DFT results

crystal  method  strain plus steric repulsion energy [eV per dimer]
−0.5% strained surface of H₂N–Si–S–Si(O)–OH dimers  PBE  0.88